r2SCAN meta-GGA gives tetragonal Li₂Au₅Cd (space group No. 139) a field gradient Vzz (Li) of 0.06 ×10²¹ V/m², a field gradient's asymmetry (Li) of 0.28, a quadrupole coupling size (Li) of 0.060 MHz, a highest NQR line (Li) of 0.030 MHz, a field gradient Vzz (Cd) of -4.85 ×10²¹ V/m² and a field gradient's asymmetry (Cd) of 0.00.
r²SCAN+rVV10 shifted to the HSE06 gap predicts that Hg3TeS2F6 (space group P-3m1) has a calculated onset above band gap of 0.21 eV, an onset of direct absorption at 10 per μm of 2.70 eV, a direct absorption at 589 nm of 0.00 per μm and an efficiency of an ideal solar cell 0.5 μm thick by direct absorption of 8.2 %.
r²SCAN+rVV10 predicts that monoclinic BaPt(CN)₄·4H₂O (space group No. 15) has a mean electron effective mass of 0.43 m_e.
r2SCAN meta-GGA predicts that tetragonal Zr₄RhGa (space group No. 97) has an interband ε2 (3 eV) of 15 and an interband ε2 (5 eV) of 9.4.